First-principles data

The (100) surface of SnGe2 (C2/m) (6.3 Å film, hydrogen-capped) was studied in r²SCAN, where its electron affinity χ equals 3.7 eV.